When BaAl2Te4 (P4/nbm) is calculated with HSE06 + spin-orbit coupling, the undoped Seebeck coefficient at 900 K is -576 uV/K.